| crystal | space group | theory | remark | result |
|---|---|---|---|---|
| MoCu₃Se₄ | P4̄3m | LAK | doubtful: a missing or small moment may come from starting with too little spin, or none | density of states within about 0.2 eV of the Fermi level 0.823 states/eV per atom |
| Zn₂Ge₂PAs₃ | Amm2 | hybrid DFT (HSE06) | doubtful: it includes the strain energy of another functional's geometry | energy relative to the C2 order 79.95 meV/atom |
| SbGaO₃ | Cm | OFR2 | - | hole mass (harmonic mean over directions) 1.400 m_e |
| VRh₂ | I4/mmm | r2SCAN+rVV10 | - | calculated band gap 0.00 eV |